First-principles data

## ordered BaZn2Al0.5Ga0.5In [Amm2]
r2SCAN+rVV10 results
density of states within about 0.2 eV of the Fermi energy: 0.376 states/eV per atom

## Ag2BeSiS4 [I-42m]
MACE-MPA-0 (machine-learned potential) results
formation energy per atom: -0.49 eV atom⁻¹